Crystal & Space group & Functional & E_form [eV/atom] \\
\hline
Zr3InH2 & P4/mmm & r²SCAN & -0.4 \\